First-principles data

pristine W(110) compared to a-SiO2 with a surface OH density of 4.1 per nm², initial uptake of isopropoxodimethylaluminium after the inhibitor acetylacetone (enol) (100 Pa; a full layer wherever it stays), gas-phase precursor at a pressure of 10 Pa
functional: transition-state theory on rev-vdW-DF2//r2SCAN+rVV10 (no better than guessing on published processes)
remark: this method missed its lab check on sticking probabilities; first steps on ideal surfaces, not a film's selectivity; one patch of a glass that a learned potential made; the limits are for a further step that takes 1 s or no time; the reference surface relaxed to a lower form; the slab has a lower form; this approach missed its lab check on selectivity; uptake on SiO2 may be too high; uptake on W(110) is rough
lower bound on the orders of magnitude by which uptake is faster on W(110) than on SiO2 at 150 °C: -15.7
lower bound on the orders of magnitude by which uptake is faster on W(110) than on SiO2 at 250 °C: -16.5
lower bound on the orders of magnitude by which uptake is faster on W(110) than on SiO2 at 350 °C: -17.0
upper limit of the log10 uptake-rate ratio W(110)/SiO2 at 150 °C: -13.0
upper limit of the log10 uptake-rate ratio W(110)/SiO2 at 250 °C: -11.9
upper limit of the log10 uptake-rate ratio W(110)/SiO2 at 350 °C: -11.0